Simulation summary

Q: What does PBEsol on HSE06 geometries give for vanadium (V, which isn't a vacancy) on Hf's site in monoclinic HfO2 (P21/c) (charge +2, spin 1/2, about C1 symmetry) (remark: a lower, rearranged state exists)?
A: The total spin population on the Hf atoms is -0.02 electrons, the total spin population on the O atoms is 1.03 electrons and the total spin population on the V atoms is -0.01 electrons.

Task: estimate the rev-vdW-DF2//r2SCAN+rVV10 result for the reaction O-InMe2* + H2Se → O-InMe(SeH)* + CH4 (co-reactant's ligand exchange; following O-H* + InMe3 → O-InMe2* + CH4; the grafted In is bonded to one O and one OH of the surface) on α-cristobalite SiO2(101) with 4.9 single silanols per nm² (1.63 nm² cell) (remark: not checked against measurements).
Answer: energy of adsorption of the unreacted species (exothermic taken as negative) -0.41 eV, E_rxn (non-interacting reactants to non-interacting products) -1.32 eV, energy of the separated products relative to the separated reactants for the best site identified -1.44 eV, ΔE_rxn from separated reactants to products still adsorbed on the surface -1.44 eV and desorption energy of the gaseous byproduct 0.11 eV